Calculations on HfZr3O8 (space group Amm2) (+1% uniaxial strain along [100]) with PBEsol yield an energy relative to the unstrained cell of 0.784 meV/atom and a uniaxial stress, positive in tension of 2.397 GPa.